| formula | space group | case | method | remark | valence band maximum below the vacuum level [eV] | experiment |
|---|---|---|---|---|---|---|
| SnSSe | Cm | sheet, 1 layer | PBE+D3(BJ) | doubtful | 6.07 | - |
| InSb | - | (110) facet, 13.7 Å film | GGA-PBE | - | 4.43 | ionisation energy 4.77 eV (single crystal, (110) face, 300 K, p-type, 5e14 cm-3, photoelectric emission) |